| crystal | theory | remark | harmonic Gibbs free energy of adsorption at 10 Pa and 200 °C [eV] | harmonic Gibbs free energy of adsorption at 10 Pa and 300 °C [eV] | harmonic Gibbs free energy of adsorption at 10 Pa and 400 °C [eV] |
|---|---|---|---|---|---|
| MoOI on the (110) surface of molybdenum | RPBE//rev-vdW-DF2 | the same calculation in rev-vdW-DF2 missed its lab check on binding energies | -3.41 | -3.10 | -2.81 |
| RhF4 adsorbed on Rh(111) | rev-vdW-DF2 | this method missed its lab check on binding energies | -2.59 | -2.32 | -2.05 |
| cyclo[C(CH2)CHCHCHCH] adsorbed on Al/Sc-terminated Al3Sc(111) | RPBE//rev-vdW-DF2 | the same calculation in rev-vdW-DF2 missed its lab check on binding energies | 0.17 | 0.45 | 0.73 |
| Al(CH3)Cl2 adsorbed on Ru(0001) | optB88-vdW//rev-vdW-DF2 | the same calculation in rev-vdW-DF2 missed its lab check on binding energies; a bond is so stretched that an adsorbate may be little more than its pieces; some starts fell apart, so it may be short-lived | -1.03 | -0.78 | -0.52 |